First-principles data

r²SCAN run on W substituting for Si at the (110) twin boundary in MnP-type NiSi, substituting for Si 3.3 Å from the boundary plane, one solute atom per 0.68 nm² (remark: not checked against measurements) finished: segregation energy from a substitutional site in bulk NiSi (negative if bound) = -0.51 eV